{"formula": "amorphous multicomponent oxide with In, Ga and Zn cations in a mole ratio of 2:1:3", "case": "O atom (bonded to 3 In and 1 Zn; 3.91 Å from the defect) at interstitial H (charge -1; as H on metal; nearest metals Zn at 1.6 Å, In at 1.9 Å, In at 3.1 Å, In at 3.3 Å and Zn at 3.5 Å)", "xc": "r2SCAN meta-GGA", "remark": "such values missed their lab check; a learned potential made the glass; usually not the lowest form at this charge", "¹⁷O quadrupolar coupling constant C_Q [MHz]": 2.30, "quadrupole asymmetry parameter η": 0.17}
{"formula": "amorphous multicomponent oxide with In, Ga and Zn cations in a mole ratio of 3:2:1", "case": "O atom (bonded to 1 In, 1 Ga and 2 Zn; 3.88 Å from the defect) at interstitial H (charge +1; as a hydroxyl; nearest metals In at 2.5 Å, Zn at 2.5 Å, Zn at 2.8 Å, In at 2.9 Å and In at 3.0 Å)", "xc": "r2SCAN meta-GGA", "remark": "such values missed their lab check; a learned potential made the glass", "¹⁷O quadrupolar coupling constant C_Q [MHz]": -3.52, "quadrupole asymmetry parameter η": 0.33}
{"formula": "non-crystalline In-Ga oxide of metal composition In:Ga = 1:5", "case": "O atom (bonded to 1 In and 3 Ga at 1.87 to 2.28 Å), defect-free, quenched sample 7", "xc": "r²SCAN with semicore states", "remark": "such values missed their lab check; a learned potential made the glass", "¹⁷O quadrupolar coupling constant C_Q [MHz]": -4.00}
{"formula": "non-crystalline Ga-Zn oxide of metal composition Ga:Zn = 5:1", "case": "O atom (bonded to 3 Ga; 3.59 Å from the defect) at interstitial H (charge +1; as a hydroxyl; nearest metals Ga at 2.3 Å, Ga at 2.5 Å, Zn at 2.6 Å, Ga at 2.6 Å and Zn at 3.1 Å)", "xc": "HSE06 on r²SCAN geometries", "remark": "such values missed their lab check; a learned potential made the glass", "¹⁷O quadrupolar coupling constant C_Q [MHz]": -5.82}
{"formula": "non-crystalline In-Ga oxide of metal composition In:Ga = 1:2", "case": "O atom (of a hydroxyl; neighbours Ga at 1.87 Å (which has 4 O), Ga at 2.20 Å (5 O), Ga at 2.31 Å (5 O); H at 1.008 Å; 1.01 Å from the defect) at interstitial H (charge +1; as a hydroxyl; nearest metals Ga at 2.2 Å, Ga at 2.4 Å, Ga at 2.7 Å, Ga at 2.7 Å and Ga at 2.8 Å)", "xc": "r2SCAN meta-GGA", "remark": "such values missed their lab check; a learned potential made the glass; includes a lasting rearrangement of the glass; the sign means little, as η is near 1", "¹⁷O quadrupolar coupling constant C_Q [MHz]": 4.47, "quadrupole asymmetry parameter η": 0.82}
{"formula": "non-crystalline Ga-Zn oxide of metal composition Ga:Zn = 1:2", "case": "O atom (bonded to 2 Ga and 2 Zn at 1.83 to 2.15 Å), defect-free, quenched sample 5", "xc": "r²SCAN with semicore states", "remark": "such values missed their lab check; a learned potential made the glass", "¹⁷O quadrupolar coupling constant C_Q [MHz]": 2.72}
{"formula": "non-crystalline In-Zn oxide of metal composition In:Zn = 1:2", "case": "O atom (bonded to 4 Zn; 3.05 Å from the defect) at an O vacancy (charge 0; the missing O was bonded to 2 In and 2 Zn; nearest metals In at 1.8 Å, Zn at 1.8 Å, Zn at 2.5 Å, In at 2.7 Å and Zn at 3.1 Å)", "xc": "r2SCAN meta-GGA", "remark": "such values missed their lab check; a learned potential made the glass", "¹⁷O quadrupolar coupling constant C_Q [MHz]": -3.82, "quadrupole asymmetry parameter η": 0.84}
{"formula": "non-crystalline Ga-Zn oxide of metal composition Ga:Zn = 2:1", "case": "O atom (bonded to 1 Ga and 2 Zn at 1.81 to 2.03 Å), defect-free, quenched sample 6", "xc": "LAK on r²SCAN geometries", "remark": "such values missed their lab check; a learned potential made the glass", "¹⁷O quadrupolar coupling constant C_Q [MHz]": 3.79}
{"formula": "amorphous Ga-Zn oxide (Ga:Zn = 1:5)", "case": "O atom (bonded to 4 Zn; 2.98 Å from the defect) at an O vacancy (charge 0; the missing O was bonded to 4 Zn; nearest metals Zn at 1.5 Å, Zn at 1.5 Å, Zn at 1.9 Å, Zn at 2.4 Å and Zn at 3.4 Å)", "xc": "LAK on r²SCAN geometries", "remark": "such values missed their lab check; a learned potential made the glass", "¹⁷O quadrupolar coupling constant C_Q [MHz]": -1.79}
{"formula": "amorphous multicomponent oxide with In, Ga and Zn cations in a mole ratio of 1:4:1", "case": "O atom (bonded to 1 In, 1 Ga and 1 Zn; 2.97 Å from the defect) at an O vacancy holding two H (charge 0; as two H on metals; the missing O was bonded to 1 In, 1 Ga and 2 Zn; nearest metals Zn at 1.9 Å, Zn at 2.0 Å, In at 2.2 Å, Ga at 2.3 Å and Ga at 3.6 Å)", "xc": "HSE06 on r²SCAN geometries", "remark": "such values missed their lab check; a learned potential made the glass; includes a lasting rearrangement of the glass", "¹⁷O quadrupolar coupling constant C_Q [MHz]": 5.46}
{"formula": "amorphous multicomponent oxide with In, Ga and Zn cations in a mole ratio of 1:1:2", "case": "O atom (bonded to 1 In and 3 Zn; 2.94 Å from the defect) at interstitial H (charge -1; as H on metal; nearest metals Ga at 1.7 Å, In at 1.9 Å, Zn at 2.8 Å, Zn at 2.9 Å and Zn at 3.2 Å)", "xc": "HSE06 on r²SCAN geometries", "remark": "such values missed their lab check; a learned potential made the glass; usually not the lowest form at this charge", "¹⁷O quadrupolar coupling constant C_Q [MHz]": 2.23}
{"formula": "non-crystalline Ga-Zn oxide of metal composition Ga:Zn = 1:1", "case": "O atom (bonded to 2 Ga and 1 Zn; 3.18 Å from the defect) at an O vacancy holding one H (charge +1; as H on metal; the missing O was bonded to 1 Ga and 2 Zn; nearest metals Zn at 2.0 Å, Ga at 2.1 Å, Zn at 2.3 Å, Ga at 2.9 Å and Ga at 3.2 Å)", "xc": "HSE06 on r²SCAN geometries", "remark": "such values missed their lab check; a learned potential made the glass", "¹⁷O quadrupolar coupling constant C_Q [MHz]": -3.76}